Simulation summary

DFT-r2SCAN run on Y2MnS4 in Cmc21, no spin finished: density of states within about 0.4 eV of the Fermi energy = 0.611 states/eV per atom
r²SCAN-L run on AgTaO3 in C2/m, external pressure of 3 GPa finished: computed minimum direct band gap = 2.238 eV
PET-OMAD-S+D3(BJ) (machine-learned potential) run on Ga2Al2PSb3 in P1 finished: atomic volume = 25.5 A^3/atom
DFT (LDA) run on AuPdNiGa in Pmmm finished: softest optical mode frequency at q = 0 (negative if unstable) = 83.66 cm^-1
SevenNet-0+D3(BJ) (machine-learned potential) run on Rb3MnO4 in I-42m finished: atomic volume = 20.8 A^3/atom
DFT-PBEsol run on SrMg2NiF8 in P2/m, spiral magnetic structure, 120° turn angle finished: net magnetization = 0.00 Bohr magnetons per atom
SCAN+rVV10 run on Ni6InGaN in P4/nmm finished: density of states within about 0.4 eV of the Fermi energy = 0.584 states/eV per atom
WC run on Pb2Lu2ZnW2O12 in R-3 finished: computed bandgap = 2.50 eV
MACE-MPA-0 (machine-learned potential) run on MnFe8Ru3Pd4 in P4mm finished: ΔEf = 0.07 eV/atom
DFT-HSE06 run on La12CoAuIn4 in P-62m finished: atomic volume = 31.9 A^3/atom
DFT-r2SCAN run on CsAlTe2 in C2/c finished: atomic volume = 42.2 A^3/atom
DFT (LDA) run on Re3Ir in Pm-3m, ε_biax = -1% in the (001) plane finished: computed bandgap = 0.00 eV